Simulation summary

We ran r2SCAN shifted to the HSE06 gap on Ba2PdO3 (Immm) and found that its refractive index extrapolated to infinite wavelength is 2.20, its electronic contribution to the dielectric constant is 4.83, its real refractive index (589 nm) is 2.31, its birefringence in the long-wavelength limit is 0.227, its birefringence at 589 nm is 0.284 and its lowest photon energy with direct absorption coefficient α_dir ≥ 1 μm⁻¹ is 3.16 eV.

We ran r2SCAN meta-GGA on Pt3Ag2 (Cm) and found that its avg. Bader vol. (Pt) is 16.7 Å³ and its avg. Bader vol. (Ag) is 14.6 Å³.